Formula, System, Theory, Remark, Result
amorphous InGaZnO4 quenched at 270 K/ps, "O atom (bonded to 1 In, 2 Ga and 1 Zn; to 1 In, 1 Ga and 1 Zn without the defect; 2.75 Å from the defect) at an O vacancy holding two H (charge +2; as one H on metal and a hydroxyl; the missing O was bonded to 1 In, 1 Ga and 2 Zn; nearest metals Ga at 1.8 Å, Zn at 2.1 Å, In at 2.3 Å, Zn at 2.5 Å and Zn at 3.3 Å)", r²SCAN, "not checked against measurements; a learned potential made the glass; without the cell's charged background, about 0.2 eV higher per unit of positive charge; with the core hole its sign may differ", "initial-state ΔBE(O 1s) vs. the O mean in the defect-free film 0.05 eV; O 1s binding energy shift in the initial-state approximation, relative to the same atom without the defect -0.17 eV"
aqueous cleavage of the Si-O bond of SiF2-O in the ring SiF2O(SiH2O)4 (a cluster model of SiO2) by HF with H3O⁺, associative route in 1 M pre-associated etchant with 3 extra explicit solvent waters, ωB97M-V/C-PCM//B3LYP-D4, this method missed its lab check, "free energy of activation ΔG_act (25 °C, max. rise from reactants or any prior minimum) 66.6 kJ mol⁻¹; log10 of the pseudo-first-order Eyring rate constant per bond in s⁻¹ at 25 °C and 1 mol/L preassociated etchant 1.1"
SiCl3I adsorbate on Si-terminated RhSi(011) with the MnP structure (lattice axes b < a < c), -, rev-vdW-DF2, -, ΔZPE of adsorption 0.01 eV; net QTAIM charge on the adsorbate 0.00 e; work function change upon adsorption at one adsorbate per 1.58 nm² -0.18 eV; wavenumber of the stiffest harmonic adsorbate mode 571 cm^-1
amorphous SiO2 film surface with an areal OH density of 4.1/nm², "inhibitor layer of 1,2,4-triazole (bound by triazole + OH* → C2H2N3* + H2O), 1.45 nm² of surface per supercell", ωB97M-V//r²SCAN+rVV10, r2SCAN+rVV10 missed its lab check on layers' densities and losses; one patch of a glass that a learned potential made; the full layer is unfavourable at 200 °C and 100 Pa; the slab has a lower form; this layer may not form, reaction energy per additional molecule on increasing the coverage from 2.8 to 3.4 nm⁻² 0.53 eV; reaction energy per additional molecule on increasing the coverage from 3.4 to 4.1 nm⁻² 1.40 eV
aqueous half-reaction [CoCl(H2O)5]²⁺ + e⁻ ⇌ [CoCl(H2O)5]⁺, -, r²SCAN-D4/SMD//B3LYP-D4 with 12 explicit outer waters, the method's mean absolute error on like measurements is 0.30 V, standard redox potential (vs. SHE) 1.15 V
substitutional N at a lattice site 3.9 Å below the stepped Ru(10-15) surface, nitrogen relaxes away from the ideal site, rev-vdW-DF2, this method missed its lab check on pure metals, "substitutional impurity formation energy (μ_N set by gaseous NH3 minus 3/2 H2, μ_Ru by bulk solid Ru) 3.63 eV"
gaseous LuH3⁺, "doublet, rearranged, cation of: lutetium trihydride", ωB97X-D3(BJ), -, vibrational zero-point energy 0.511 eV
pristine Mo(110), "trimethylgallium adsorbed, 1.12 nm² of surface per supercell", optB88-vdW//r²SCAN+rVV10, "not checked against measurements; a lower, reacted state exists", molecular ΔE_ads (negative for binding) -1.59 eV